Simulation summary

1. low-density a-InGaZnO4 model with ρ = 5.24 g·cm⁻³, O atom (neighbours Ga at 1.87 Å (which has 4 O), In at 2.06 Å (4 O), Zn at 2.14 Å (4 O); 2.46 Å from the defect) at an O vacancy (charge +2; the missing O was bonded to 2 Ga and 1 Zn; nearest metals Zn at 1.7 Å, Ga at 2.6 Å, Ga at 2.8 Å, Ga at 3.6 Å and Ga at 3.7 Å): LAK with a full core hole on r2SCAN geometries (remark: such values missed their lab check; a learned potential made the glass; includes a lasting rearrangement of the glass) chemical shift of the O K absorption edge onset vs. the same atom with the defect absent 0.04 eV, O K-edge XANES centroid shift (same atom, with defect minus without) -0.54 eV
2. single gas-phase pair of neutral K and Ir atoms, pair energy minus the sum of the isolated-atom energies, lowest state found: scalar-relativistic ωB97M-V (remark: not checked against measurements) interaction energy at a separation of 0.7 Å 642.2 eV, interaction energy at a separation of 0.8 Å 379.8 eV, interaction energy at a separation of 0.9 Å 228.2 eV
3. amorphous indium gallium zinc oxide with an atomic ratio of In:Ga:Zn = 1:3:2, Ga atom (neighbours O at 1.84, 1.92, 1.96 and 1.99 Å; H at 1.80 Å; nearest metal Zn at 2.87 Å; 1.8 Å from the defect) at an O vacancy holding one H (charge +1; as H on metal; the missing O was bonded to 2 In and 1 Ga; nearest metals Ga at 1.8 Å, In at 2.1 Å, In at 2.2 Å, Ga at 3.1 Å and Ga at 3.2 Å): LAK ΔSCF on r2SCAN geometries (remark: not checked against measurements; a learned potential made the glass; without the cell's charged background, about 0.2 eV higher per unit of positive charge) core-electron binding energy shift ΔCEBE of Ga 2p from the Ga mean in the defect-free film 0.80 eV
4. reaction (CH3)3CNH2(g) → 5/4 C(s) + 1/2 N2(g) + 11/4 CH4(g): optB88-vdW//rev-vdW-DF2 (remark: not checked against measurements) ΔE_rxn (electronic) -0.62 eV, ΔrG at 200 °C, pi = 1 bar for every gas -2.29 eV, ΔrG at 300 °C, pi = 1 bar for every gas -2.58 eV, ΔrG at 400 °C, pi = 1 bar for every gas -2.87 eV
5. RhCl(CO)2 adsorbed on the Rh(111) surface: optB88-vdW//rev-vdW-DF2 (remark: the same calculation in rev-vdW-DF2 missed its lab check) adsorbate binding energy (negative = attractive) -3.53 eV, formation energy (reference states: Rh(s), CH4(g), H2O(g), HCl(g), H2(g)) 1.25 eV
6. gas-phase reaction NiCl2(thf) → NiCl2 + THF, thf: tetrahydrofuran: PBE0-D3(BJ) r(Ni-O), leaving ligand, reactant geometry 1.989 Å, total Mayer-Wiberg bond order to the leaving ligand 0.23, k_rel (relaxed force constant) of the bond undergoing dissociation 123 N/m, Bader charge of the leaving ligand in the reactant 0.09 e, De (frozen fragment geometries) 118 kJ mol⁻¹
7. clean Mo(110) surface, surface Mo atom (bonded to 10 Mo, and to C and Al of the adsorbate; 0.1 Å above the adsorbate-free surface's top heavy atom) beside reacted AlEt3 (split into C4H10Al (on Mo) and C2H5 (on Mo)), adsorbed at a surface density of 0.89 × 10¹⁴ per cm²: RPBE ΔSCF on r2SCAN+rVV10 geometries (remark: its lab check passed, but had no case like this; other products may be lower) Mo 3d5/2 core-electron binding energy (CEBE) from EF on a scale anchored to one measured line 227.78 eV, EB(Mo 3d5/2) − EB(substrate Mo 3d5/2) -0.11 eV
8. solid Al(C2H6Te)Cl3 (C2H6Te has SMILES C[Te]C), molecular crystal, space group Pbcm, 4 formula units per primitive cell: PBE0-D4//rev-vdW-DF2 (remark: the same calculation in rev-vdW-DF2 missed its lab check on differences between like compounds) sublimation energy excluding zero-point and thermal contributions 104.7 kJ mol⁻¹, heat of sublimation at 298 K 99.1 kJ mol⁻¹, D4 dispersion contribution to the static sublimation energy 85.6 kJ mol⁻¹
9. bare Co(0001), inhibitor layer of acetic acid (bound by AcOH → C2H3O2* + ½ H2), 1.47 nm² cell: r2SCAN+rVV10 (remark: this method missed its lab check on layers' densities and losses) stepwise reaction energy per added molecule for a coverage increase from 0 to 0.7 molecules/nm² -1.20 eV, stepwise reaction energy per added molecule for a coverage increase from 0.7 to 1.4 molecules/nm² -1.11 eV, stepwise reaction energy per added molecule for a coverage increase from 1.4 to 2 molecules/nm² -1.18 eV, stepwise reaction energy per added molecule for a coverage increase from 2 to 2.7 molecules/nm² -1.13 eV, stepwise reaction energy per added molecule for a coverage increase from 2.7 to 4.1 molecules/nm² -1.21 eV, stepwise reaction energy per added molecule for a coverage increase from 4.1 to 4.8 molecules/nm² -1.22 eV
10. amorphous indium gallium zinc oxide with an atomic ratio of In:Ga:Zn = 1:1:2, O atom (bonded to 1 In and 3 Zn; 2.58 Å from the defect) at an O vacancy holding one H (charge -1; as H on metal; the missing O was bonded to 1 In and 2 Zn; nearest metals Zn at 1.6 Å, Zn at 1.9 Å, In at 2.0 Å, Zn at 3.0 Å and Zn at 3.1 Å): r²SCAN (remark: not checked against measurements; a learned potential made the glass; it may ionize in a larger cell; metals trap two of the electrons, and in HSE06 such forms are almost never as stable as charge +1; without the cell's charged background, about 0.2 eV higher per unit of positive charge; with the core hole its sign may differ) O 1s binding energy shift without final-state effects, relative to the O average in the defect-free film -0.41 eV, initial-state oxygen 1s core-electron binding energy minus that of the same atom without the defect 0.02 eV
11. amorphous indium gallium zinc oxide with an atomic ratio of In:Ga:Zn = 3:1:2, O atom (bonded to 1 In and 2 Zn; 3.49 Å from the defect) at an O vacancy holding one H (charge +1; as H on metal; the missing O was bonded to 3 In and 1 Ga; nearest metals In at 2.0 Å, In at 2.2 Å, In at 2.3 Å, Ga at 2.8 Å and Zn at 3.2 Å): LAK on r2SCAN geometries (remark: such values missed their lab check; a learned potential made the glass) ¹⁷O QCC (C_Q) 3.94 MHz
12. atomic H adsorbed on Al/Ni-terminated NiAl(110) precovered with 8.5 O per nm², 0.94 nm² cell: rev-vdW-DF2 (remark: this method missed its lab check on clean surfaces) formation energy relative to H2(g) 0.02 eV, weakening of adsorption relative to the clean surface (positive if weaker) 0.33 eV
13. aqueous-phase Si–C bond cleavage by H2O in SiF3-CH2SiH3 (SiC or SiCO cluster model), associative reaction in pure water with 3 more waters included explicitly, alternative to the lowest route found: LC-ωPBE-D3(BJ)/SMD//B3LYP-D4 (remark: this method missed its lab check) activation free energy at 25 °C (largest rise from the reactants or any earlier minimum) 147.7 kJ mol⁻¹
14. Hf0.5Zr0.5O2 (polar orthorhombic Pca2₁) doped with Mg on 6.25% of the cation sublattice and charge-balanced by vacancies on 3.12% of O sites, single-domain (001) epitaxial film at +2% in-plane biaxial strain, single Hf15Zr15Mg2O62 SQS, 1 ∥ long axis, 3 ∥ polarization defined relative to the fluorite phase: r²SCAN (remark: not checked against measurements) elastic modulus C11 230 GPa, elastic modulus C22 345 GPa, elastic modulus C33 358 GPa, elastic modulus C23 109 GPa, elastic modulus C13 68 GPa, elastic modulus C12 66 GPa
15. gas-phase dissociative ionization e⁻ + SiPhCl2 → SiCl2⁺ + Ph + 2 e⁻: r2SCAN-D4//ωB97X-D3(BJ) (remark: not checked against measurements) thermochemical threshold at 0 K 11.88 eV
16. abstraction reaction SiH2I2 + CH3 → SiHI2 + CH4 in the gas phase: r2SCAN-D4//ωB97X-D3(BJ) molar reaction enthalpy ΔrH at T = 298 K -75.4 kJ mol⁻¹
17. clean (110) surface of RuAl, F atom (in F3Si; bonded to Si, and to Ru of the surface) of reacted SiF4 (split into F3Si (on Ru) and F (on Al and Ru)), adsorbed at a surface density of 1.00 × 10¹⁴ per cm²: RPBE ΔSCF on r2SCAN+rVV10 geometries (remark: its lab check passed, but had no case like this; other products may be lower) F 1s core-electron binding energy (CEBE) from EF on a scale anchored to one measured line 685.14 eV
18. free-standing (001) slab of polar orthorhombic (Pca21) HfO2 with 3 cation layers, polar along c, both faces bare: r2SCAN+rVV10 (remark: not checked against measurements; includes the effect of the field from its faces' net charge; it may have no barrier to the lower form; only metastable) slab energy in excess of the bulk crystal divided by the total area of both surfaces 2.694 J m⁻², relative energy ΔE referenced to monoclinic P21/c bulk 1513.2 meV per cation, ΔE above the lowest-energy configuration found for the same film 290 meV per cation
19. O dangling bond (backed by one Hf) with added H near the interface of amorphous HfO2 on monolayer WSe2, at a depth of 1.3 Å in amorphous HfO2 from interface 1: HISS (remark: one site in one model; shallow levels aren't counted; a lower structure may be missing) energetically favored charge state across the whole bandgap of monolayer (ML) WSe2 0.00 e
20. (0001)-oriented LaF3 surface, reaction La(CH3)2* + F* → La vacancy + LaF(CH3)2(g) at a top La atom (originally bonded to 9 F), 1.33 nm² supercell: ωB97M-V//r2SCAN+rVV10 (remark: not checked against measurements) energy change on desorption of the etch product 6.21 eV
21. the reaction cyclo[BBB]* → BBB* on Ru(0001): rev-vdW-DF2 (remark: this method missed its lab check) ETS − EIS, with the adsorbed reactant as initial state 0.11 eV
22. single gas-phase pair of neutral Ru and Ag atoms, lowest electronic state found, unrestricted calculation: scalar-relativistic Hartree-Fock (remark: unlike r2SCAN's) excess of α over β electrons at an interatomic distance of 0.45 Å 5, excess of α over β electrons at an interatomic distance of 0.5 Å 5, excess of α over β electrons at an interatomic distance of 0.6 Å 3, excess of α over β electrons at an interatomic distance of 1.6 Å 5
23. TiO2:Sn (rutile, 1 Sn_Ti in 8 f.u.), (001)-oriented film under 0% biaxial strain, space group C2/m, axes of the ideal rutile cell with a ≤ b, single domain, 0 K, constant strain: LDA (remark: the same calculation in r2SCAN+rVV10 missed its lab check; undoped rutile TiO2 comes out much too soft) relative permittivity normal to the film between −1 and +1 MV/cm 164, change in out-of-plane polarization from 0 to 1 MV/cm 14.41 μC/cm², energy density ∫E dP on charging to 1 MV/cm along the surface normal 6.61 J/cm³
24. α-alumina, Cu_Al center, charge +1, spin 1/2, about C1 symmetry, nucleus: O with 3 Al at 1.85 to 1.97 Å and 1 Cu at 1.94 Å, 1.94 Å from the atom with the most spin: HSE06 ¹⁷O A-tensor eigenvalue of smallest magnitude -16.9 MHz, intermediate-magnitude principal value of the ¹⁷O hyperfine tensor -16.9 MHz, principal component of A(¹⁷O) with the largest absolute value -98.7 MHz, core-polarization contribution to the ¹⁷O isotropic hyperfine coupling constant 22.0 MHz